DFT (PBEsol) predicts that K2Rb2SeTe [R3m, #160] has an ε(0) of 6.3. DFT (PBEsol) predicts that NaIn2I3 [Immm, #71] has an ε(0) of 17.3.